AM05 gives AgAuAl2O4 in C2/m (remark: doubtful: it includes the strain energy of another functional's geometry) a heat of formation of -1.92 eV atom⁻¹.
DFT (PBEsol) gives LiNi2P2 in I4/mmm a DOS within ~0.4 eV of EF of 0.502 states/eV per atom.
r²SCAN+SOC predicts that RhPt5 in P4/mmm has a theoretical band gap of 0.00 eV.
MS1 gives SrCuAsF in P4/nmm (remark: doubtful: it includes the strain energy of another functional's geometry) a heat of formation of -1.80 eV atom⁻¹.